{"formula": "ordered Hf0.5Ti0.5Se2", "sg": "P21, #4", "xc": "B1WC", "remark": "doubtful: it includes the strain energy of another functional's geometry", "energy of mixing ΔE_mix (reference states: HfSe2 and TiSe2, both in space group P21/c) [meV per atom]": 13.38}
{"formula": "Hf3TiSe8", "sg": "P1", "xc": "rVV10", "remark": "doubtful: it includes the strain energy of another functional's geometry", "energy of mixing ΔE_mix (reference states: HfSe2 and TiSe2, both in space group P21/c) [meV per atom]": 8.281}